surface reaction CHCHCH_ads → C2H2_ads + CH_ads over Mo(110) | rev-vdW-DF2 (remark: this method missed its lab check) | activation barrier from the adsorbed reactant 0.17 eV
reaction Ru(C2H5)Cp(CO)2* → Ru(CH3CH)Cp(CO)2* + H* on Ru(0001) precovered with 10.1 H per nm², surface cell area 1.59 nm² | RPBE//rev-vdW-DF2 (remark: the search may have missed a lower arrangement of the layer; further bonds break past the saddle) | activation barrier from the adsorbed reactant 0.54 eV | energy of the transition state relative to the gas-phase reactant 0.57 eV | energy of the transition state less that on the clean surface, both relative to the gas 0.45 eV